Simulation summary

Task: estimate the r²SCAN result for a neutral vacancy on the O sublattice (next to 2 Ir and 1 Mo) in rhombohedral Ir3MoO8 in R-3 (24-atom cell, from the pure elements).
Answer: formation energy 4.13 eV

Task: estimate the GGA-PBEsol result for monoclinic Cr2CaO6 in C2/m.
Answer: magnetic moment 0.22 μB/atom